Computed values

formula, case, method, remark, "core-level Cu 2p3/2 binding energy (from the Fermi level, calibrated to one measured line) [eV]", core-level Cu 2p3/2 binding-energy shift (relative to the substrate's own line) [eV]
bare Cu(111) surface, "surface Cu atom (bonded to 9 Cu, and to O of the adsorbate; 0.1 Å above the adsorbate-free surface's top heavy atom) beside intact adsorbed EtCOOH, θ = 1.14 nm⁻²", PBEsol ΔSCF on r²SCAN+rVV10 geometries, "its lab check passed, but had no case like this", 932.48, -0.33